1. orthorhombic ScVAl$_{2}$(110) surface [Pmmm, #47], 4.6 Å thick: PBEsol work function Φ 3.92 eV
2. SrGaAl [P-6m2], (11-20) surface, 8.7 Å film: PET-MAD-S 1.6 (machine-learned potential) surface energy γ 1.11 J m⁻²
3. CsK3Cl4 [Im-3m]: LDA cell volume per atom 26.3 Å^3/atom
4. rock salt scandium phosphide(110) surface [Fm$\bar{3}$m, #225], 9.3 Å thick: LDA work function Φ 4.56 eV
5. tetragonal La$_{2}$BiO$_{2}$ [I4/mmm, #139], substitutional Ba impurity at the La site, 1 out of 10: vdW-DF (remark: doubtful: it includes the strain energy of another functional's geometry) substitutional energy 1.19 eV
6. trigonal ordered Hg$_{0.5}$Zn$_{0.5}$Se(11$\bar{2}$0) surface [P3m1, #156], 8.3 Å thick: LAK (remark: doubtful: it includes the strain energy of another functional's geometry) surface energy γ 0.20 J m⁻²
7. SnSi4C3Ge2 [Cm], neutral Si vacancy (site 3 of 4), 30-atom cell: r2SCAN+D3(BJ) density of states N(E) averaged over approximately E$_{F}$ ± 0.4 eV 0.248 states/eV per atom
8. trigonal Ga$_{4}$Al$_{3}$BN$_{4}$As$_{4}$ [P3m1, #156]: r²SCAN density of states N(E) averaged over approximately E$_{F}$ ± 0.4 eV 0.099 states/eV per atom